First-principles data

Crystal & Space group & System & Method & Remark & Magnetic moment [Bohr magnetons per atom] \\
\hline
manganese disilicide & I4/mmm & - & HSE06 & - & 0.33 \\
NpRh2Ge2 & I4/mmm & - & HSE06 & - & 0.87 \\
uranium antimonide & Pm-3m & - & HSE06 & - & 1.49 \\
MnSn$_{2}$O$_{2}$Cl$_{2}$ & C2/m & 2D sheet, 1-layer slab & HSE06 & not the ground state & 0.71 \\
Ba2MnB2O6 & C2/m & (010) surface, 8.0 Å film & r2SCAN & not the ground state & 0.45 \\
TiMnS$_{4}$ & P2/m & 2D sheet, 2 ML & HSE12s & - & 0.50 \\
Fe3As & P63/mmc & (10-10) surface, 8.7 Å film & r2SCAN & - & 2.09 \\
gadolinium oxychloride & P4/nmm & - & PBEsol+D3(BJ)+U & - & 2.33 \\
Ba$_{2}$NiN$_{2}$ & I4/mmm & (001) face, 18.9 Å thick film & optB86b-vdW+U & - & 0.40 \\
MnPt4Co3Ni & Imm2 & - & r2SCAN & - & 1.27 \\
AuCoO$_{2}$ & R-3m & (11-20) face, 7.2 Å thick film & r2SCAN & - & 0.40 \\
Mn$_{2}$Au$_{3}$Al & P4mm & - & HSE06 & - & 1.49 \\
CrMnCoSi & F-43m & (110) face, 4.0 Å thick film & HSE06 & - & 2.29 \\
V$_{2}$HfMoO$_{8}$ & Cmm2 & (010) face, 10.0 Å thick film & r2SCAN & - & 0.28 \\
Mn$_{2}$ZnC & R-3m & - & HISS & - & 1.41 \\
Cs2IrOCl5 & Cmcm & (001) surface, 8.6 Å film & HISS & - & 0.22 \\